Simulation summary

[RPBE + harmonic transition-state theory on rescaled r²SCAN geometries and vibrations] tetragonal Ta in P4_2/mnm, migration of the boron interstitial, in the (001) plane, along the fastest axis (remark: the same calculation in r2SCAN missed its lab check on diffusivities): log10 diffusivity (m²/s, T = 100 °C) = -19.2, log10 diffusivity (m²/s, T = 400 °C) = -13.1, log10 diffusivity (m²/s, T = 800 °C) = -10.3, Arrhenius activation energy Ea of diffusion at 400 °C = 1.00 eV, common logarithm of the diffusion frequency factor D₀ in m²/s at 400 °C = -5.6
[r²SCAN+rVV10 + harmonic transition-state theory on rescaled r²SCAN geometries and vibrations] ZrSi2 in Cmcm, B migration by the interstitial mechanism, at rest B takes a site of Si and pushes that atom out, in the fastest direction, along [100] (remark: not checked against measurements; one saddle of the network is mostly a move of host atoms, with an assumed prefactor; an unconverged hop may be higher; most of the impurity would be trapped at vacancies, so a measured diffusivity would be lower): log10 diffusivity (m²/s, T = 100 °C) = -22.2, log10 diffusivity (m²/s, T = 400 °C) = -14.7, log10 diffusivity (m²/s, T = 800 °C) = -11.2, Arrhenius activation energy Ea of diffusion at 400 °C = 1.26 eV, common logarithm of the diffusion frequency factor D₀ in m²/s at 400 °C = -5.3
[RPBE + harmonic transition-state theory on rescaled r²SCAN geometries and vibrations] hexagonal NbN in P-6m2, migration of the fluorine interstitial, slowest axis, ∥ (001) plane (remark: not checked against measurements): log10 diffusivity (m²/s, T = 100 °C) = -58.0, log10 diffusivity (m²/s, T = 400 °C) = -34.7, log10 diffusivity (m²/s, T = 800 °C) = -23.9, Arrhenius activation energy Ea of diffusion at 400 °C = 3.88 eV, common logarithm of the diffusion frequency factor D₀ in m²/s at 400 °C = -5.7
[r²SCAN + harmonic transition-state theory] tetragonal TiAlN2 in I4_1/amd, migration of the argon interstitial, direction of highest diffusivity, parallel to the (001) plane, at equilibrium Ar replaces one N and pushes it off its site (remark: not checked against measurements; the small cell strains the interstitial, raising its energy; the small cell strains the saddle, raising its energy; most of the impurity would be trapped at vacancies, so a measured diffusivity would be lower): log10 diffusivity (m²/s, T = 100 °C) = -39.1, log10 diffusivity (m²/s, T = 400 °C) = -24.8, log10 diffusivity (m²/s, T = 800 °C) = -18.1, Arrhenius activation energy Ea of diffusion at 400 °C = 2.39 eV, common logarithm of the diffusion frequency factor D₀ in m²/s at 400 °C = -6.9
[r²SCAN + harmonic transition-state theory] Ti5Si3 in P63/mcm, N migration by the interstitial mechanism, in the fastest direction, along [001] (remark: not checked against measurements): log10 diffusivity (m²/s, T = 100 °C) = -48.8, log10 diffusivity (m²/s, T = 400 °C) = -29.9, log10 diffusivity (m²/s, T = 800 °C) = -21.1, Arrhenius activation energy Ea of diffusion at 400 °C = 3.15 eV, common logarithm of the diffusion frequency factor D₀ in m²/s at 400 °C = -6.3
[PBEsol + harmonic transition-state theory on rescaled r²SCAN geometries and vibrations] hexagonal VSi2 in P6_222, migration of the carbon interstitial, in the (001) plane, along the fastest axis (remark: not checked against measurements; reaching this path from the most stable site may cost more): log10 diffusivity (m²/s, T = 100 °C) = -21.0, log10 diffusivity (m²/s, T = 400 °C) = -14.5, log10 diffusivity (m²/s, T = 800 °C) = -11.4, Arrhenius activation energy Ea of diffusion at 400 °C = 1.09 eV, common logarithm of the diffusion frequency factor D₀ in m²/s at 400 °C = -6.3
[PBEsol + harmonic transition-state theory on rescaled r²SCAN geometries and vibrations] excess fluorine atom in a-Ti37Al27C36, mean across supercells, quantum tunneling not included (remark: not checked against measurements; a site's energy may be too low, if the glass itself settled; a cell of the glass isn't fully settled; the settled glass's own saddles weren't calculated, which makes the barrier unsure; a most stable site has a host atom moved to another place, and a lower one may have been missed; the glass itself settled at a site, which makes this unsure; for H in metallic glasses such barriers are mostly above the measured ones; a learned potential made the glass; may be off by several orders of magnitude): base-10 logarithm of the diffusivity in m²/s at 25 °C = -32.3, base-10 logarithm of the diffusivity in m²/s at 100 °C = -27.2, base-10 logarithm of the diffusivity in m²/s at 400 °C = -18.1
[r²SCAN + harmonic transition-state theory] hexagonal Re in P6_3/mmc, migration of the fluorine interstitial, along [001], the fastest diffusion direction (remark: not checked against measurements; most of the impurity would be trapped at vacancies, so a measured diffusivity would be lower; reaching this path from the most stable site may cost more): log10 diffusivity (m²/s, T = 100 °C) = -19.4, log10 diffusivity (m²/s, T = 400 °C) = -13.7, log10 diffusivity (m²/s, T = 800 °C) = -11.1, Arrhenius activation energy Ea of diffusion at 400 °C = 0.94 eV, common logarithm of the diffusion frequency factor D₀ in m²/s at 400 °C = -6.7